Formula, Space group, System, Functional, Remark, Result
RhPtCu2, No. 123, "nickel replacing platinum, 1 in 8", DFT (PBEsol), -, density of states N(E) averaged over approximately EF ± 0.4 eV 1.375 states/eV per atom; spin polarization near the Fermi level -5.31 %; net spin magnetisation per cell 2.015 μ_B; largest local spin magnetic moment μ_spin 0.339 μ_B
W2N3, Cm, -, MS0, "doubtful: the average over energy may be far from the value at the Fermi level itself, and can even change the other way", density of states N(E) averaged over approximately EF ± 0.4 eV 0.087 states/eV per atom
Au2GeSb (0 0 1), No. 59, 14.8 Å film, DFT (PBEsol), -, vacuum work function 4.6 eV
Cs3Rb2AuBi2, No. 166, -, PET-OMAD-S (machine-learned potential), -, V/N 43 Å3/atom
Rh5AgIn4, No. 123, -, DFT (PBEsol), -, density of states N(E) averaged over approximately EF ± 0.2 eV 0.385 states/eV per atom; VRH shear modulus G 66.26 GPa; Hill Young's modulus EH 176.4 GPa; single-crystal elastic constant C11 222.5 GPa; single-crystal elastic constant C12 153.5 GPa; single-crystal elastic constant C13 146.3 GPa
Y5AuCu4, No. 123, -, N12, doubtful: it includes the strain energy of another functional's geometry, ΔHf -0.3 eV/atom
Pt4NiAl5, Cmmm, -, AM05, -, density of states N(E) averaged over approximately EF ± 0.4 eV 0.377 states/eV per atom
SrMnF6 (11-20), No. 166, 10.7 Å film, r2SCAN meta-GGA, -, E_vac − E_VBM 9.0 eV
LaZnSi, P-6m2, -, r²SCAN+SOC, -, ΔHf -0.7 eV/atom
In3Al4P2As5, No. 8, -, N12, -, V/N 24 Å3/atom
Ti6ZnGa, P4/mmm, -, r2SCAN meta-GGA, -, density of states N(E) averaged over approximately EF ± 0.4 eV 1.071 states/eV per atom
RhAl4Ge (1 1 0), No. 141, 4.2 Å film, MACE-MPA-0 (machine-learned potential), -, surface energy σ 1.0 J/m2
TiSi7C8, No. 8, "boron replacing carbon (site 6 of 8), 1 in 16", HISS, -, calculated widest DOS gap near the Fermi level EF 1.881 eV; calculated energy gap between occupied and unoccupied states 1.881 eV; net spin magnetisation per cell 1 μ_B; largest local spin magnetic moment μ_spin 0.291 μ_B
Ge5Te6, C2/m, "(110) surface, 17.5 Å film", HSE06 hybrid DFT, doubtful: this k-mesh is coarse for a metal, vacuum work function 5.0 eV
WPd4, I4/m, -, HISS+SOC, -, density of states N(E) averaged over approximately EF ± 0.2 eV 0.487 states/eV per atom
BaSrMg4, No. 216, "neutral vacancy on the barium sublattice, 24-atom cell", r2SCAN meta-GGA, -, mean outward displacement of first-shell atoms from the defect site -0.017 Å; greatest distance moved by any host atom 0.201 Å